| Formula | Symmetry | Method | net spin moment [μB/atom] |
|---|---|---|---|
| orthorhombic Sr2NpO4 | Pbam | r²SCAN+U | 0.43 |
| tetragonal Sc2FeAg | P4/mmm | DFT (r2SCAN) | 0.24 |
| tetragonal FePt3Zn2 | P4/mmm | DFT (r2SCAN) | 0.64 |
| tetragonal Sr2CoScPO3 | P4/nmm | DFT (r2SCAN) | 0.08 |
| Zr3Ti13 | Amm2 | DFT (r2SCAN) | 0.00 |
| tetragonal Hf2Ni3 | I4/mmm | DFT (r2SCAN) | 0.00 |
| monoclinic Ba2Ti13O22 | P2_1 | r²SCAN+U | 0.00 |
| orthorhombic Ba2Pt2In | Immm | DFT (r2SCAN) | 0.08 |
| triclinic C12H12Br4CuN2 | P-1 | r²SCAN+rVV10 | 0.03 |
| tetragonal MnPt4Cu3 | I4/mmm | DFT (r2SCAN) | 0.00 |
| monoclinic C6H8CuN6O8 | P2_1/c | r²SCAN+rVV10 | 0.03 |
| monoclinic RbCoPuCl6 | C2 | r²SCAN+U+rVV10 | 0.22 |